Calculations on TaFeBa2O6 (Fm-3m, no. 225) (ordered P4/mmm structure with 100% unlike-atom pairs) with PET-OMat-S (machine-learned potential) (remark: not the ground state) yield a relative energy vs. the P4/mmm ordering with 33% heteroatomic pairs of -31.12 meV/atom.
Calculations on CuMnZr2 (P4/mmm, no. 123) (ordered P4/mmm structure with 67% unlike-atom pairs) with MACE-MPA-0 (machine-learned potential) yield a relative energy vs. the P4/mmm ordering with 33% heteroatomic pairs of 54.12 meV/atom.